Simulation summary

WC gives tetragonal Pb2TaO4 (I4/mmm) an electronic DOS in a window of about ±0.2 eV centered on the Fermi energy of 0.387 states/eV per atom.
GAM predicts that tetragonal TiNi5Cu2 (I4/mmm) (biaxially strained by +1.6% in the (001) plane, cell otherwise fixed) (remark: doubtful: the average over energy may be far from the value at the Fermi level itself, and can even change the other way) has an electronic DOS in a window of about ±0.2 eV centered on the Fermi energy of 0.652 states/eV per atom.
PBEsol predicts that tetragonal HfTiCu (P4/nmm) has an electronic DOS in a window of about ±0.2 eV centered on the Fermi energy of 0.614 states/eV per atom.
PBEsol gives tetragonal RuNiAl2 (P4/mmm) an electronic DOS in a window of about ±0.2 eV centered on the Fermi energy of 0.356 states/eV per atom, an average Fermi velocity of 5.265 10⁵ m/s, a Voigt–Reuss–Hill shear modulus of 108.8 GPa, a Young's modulus (Voigt–Reuss–Hill average) of 274.7 GPa, a C11 of 303.2 GPa and a C12 of 140.8 GPa.
MS-PBEl gives tetragonal Sc2FeAl4Sn2 (I4/mmm) an electronic DOS in a window of about ±0.2 eV centered on the Fermi energy of 0.327 states/eV per atom.
r²SCAN predicts that monoclinic Sr5Pt4 (C2/m) (constrained to the Ca5Pt4 lattice) (remark: doubtful) has an electronic DOS in a window of about ±0.2 eV centered on the Fermi energy of 0.254 states/eV per atom.
r²SCAN predicts that orthorhombic Ti2Ga (Cmcm) (strained +1.5% in shear between [001] and [100]) (remark: doubtful: the average over energy may be far from the value at the Fermi level itself, and can even change the other way) has an electronic DOS in a window of about ±0.2 eV centered on the Fermi energy of 0.855 states/eV per atom.
v2-sregTM predicts that tetragonal Y2RePt3Si4 (P-4m2) (+1.5% (001) biaxial strain) has an electronic DOS in a window of about ±0.2 eV centered on the Fermi energy of 0.366 states/eV per atom.
LDA predicts that BaAgCuBi2 (P4/nmm) has an electronic DOS in a window of about ±0.2 eV centered on the Fermi energy of 0.395 states/eV per atom.
r2SCAN+D3(BJ) gives monoclinic Ta2MoS5Se (Cm) (strained +4.5% in shear between [100] and [010]) an electronic DOS in a window of about ±0.2 eV centered on the Fermi energy of 0.588 states/eV per atom, an E(ε) − E(0) of 8.739 meV per atom and a stress in shear of 3.269 GPa.
LDA gives monoclinic PdPt2Ni4 (C2/m) an electronic DOS in a window of about ±0.2 eV centered on the Fermi energy of 1.665 states/eV per atom, a spin polarization near the Fermi level of -57.72 % and a maximum local spin moment of 0.695 μ_B.
optB88-vdW gives tetragonal ZrFeSi (P4/nmm) an electronic DOS in a window of about ±0.2 eV centered on the Fermi energy of 0.503 states/eV per atom.
GAM predicts that monoclinic Ni7Ga3 (C2/m) has an electronic DOS in a window of about ±0.2 eV centered on the Fermi energy of 0.660 states/eV per atom.
PBEsol gives hexagonal TaAu5 (P-62m) an electronic DOS in a window of about ±0.2 eV centered on the Fermi energy of 0.372 states/eV per atom.
HSEsol gives Zr3SiP (Cmcm) an electronic DOS in a window of about ±0.2 eV centered on the Fermi energy of 0.490 states/eV per atom.
LDA (VWN) predicts that anti-NiAs-type NbN (at 1.5 gigapascals) has an electronic DOS in a window of about ±0.2 eV centered on the Fermi energy of 0.326 states/eV per atom and an average Fermi velocity of 4.217 10⁵ m/s.